{"formula": "HfZr3Sn4Te16", "case": "sheet", "xc": "LDA", "mean distance to the closest neighbouring atom [Å]": 2.862, "distance between the outermost atomic planes [Å]": 3.550, "lattice parameter a [Å]": 14.13, "lattice constant b [Å]": 15.48, "average nearest-neighbor distance around Zr (CN = 6) [Å]": 2.859, "average nearest-neighbor distance around Hf (CN = 6) [Å]": 2.838}
{"formula": "MoCr2Si6", "sg": "C222", "case": "neutral Cr monovacancy, 36 atoms per supercell, pure elements as reference", "xc": "PBE", "remark": "doubtful: it includes the strain energy of another functional's geometry", "formation enthalpy [eV]": 2.74}